DFT results

At the mBEEF level, a 2D sheet of TaWS3Se shows an electronic density of states near the Fermi level (within about 0.4 eV) of 0.403 states/eV per atom.
According to r²SCAN+rVV10, V3CrSe8 [R-3m] has an electronic density of states near the Fermi level (within about 0.4 eV) of 0.515 states/eV per atom, a spin polarisation of the electronic states near the Fermi level of 75.03 % and a maximum local spin moment of 2.793 Bohr magnetons.
According to r2SCAN, L12 uranium trialuminide (remark: not the ground state; doubtful) has a mean Fermi velocity ⟨vF⟩ of 3.945 10⁵ m/s.
According to mBJ, In3AlGa2Sb6 [P31m] has an electron band mass of 0.05 m₀.
At the optB88-vdW level, Mg5Zn4Al4 [P-1] shows an electronic density of states near the Fermi level (within about 0.4 eV) of 0.386 states/eV per atom.
At the r2SCAN level, Ti5FeN6 [C2/m] (remark: not the ground state) shows a length of lattice vector a of 5.184 Å, a cell parameter along the b axis of 8.973 Å and a lattice parameter c of 5.185 Å.
At the HSE06 level, Ca2SiTe2Se2 [Cmmm] shows a calculated bandgap energy of 0.00 eV.
At the LDA level, a (100)-oriented BaMgBiH surface [P4/nmm] (4.7 Å thick) shows an electron affinity of 2.20 eV.
According to PBEsol, the (010) surface of ZnVO3 [Cmcm] (15.2 Å film) has an ionization potential (IP) of 5.05 eV.
According to r2SCAN, a Li_i⁰ center in Y3CuSiSe7 [P63] (24-atom cell, chemical potentials of the pure elements) has an E_form of 0.70 eV.
According to HSE06, a Pb_Cu center in CaScCuSe3 [Cmcm] (substitution level 1/6) has a calculated maximum gap around the Fermi energy of 1.428 eV and a calculated occupied-unoccupied gap of 0.000 eV.
At the PBEsol level, Hf4AuZn3 [Pmm2] shows an electronic density of states near the Fermi level (within about 0.4 eV) of 0.879 states/eV per atom.